r²SCAN run on Gd2PtGe [Amm2] finished: largest atomic moment = 7.08 μB, magnetisation = 0.00 T, size of the spin polarisation at Fermi level = 10 %, lead of parallel spins over the best other order = -7 meV per magnetic atom